First-principles data

HfMn2 (space group P63/mmc), (10-10) surface; RPBE; N adsorption energy (RPBE) -2.17 eV
monoclinic Pb₂SiSe₄ (space group P2₁/c); r²SCAN; bulk modulus B0 15 GPa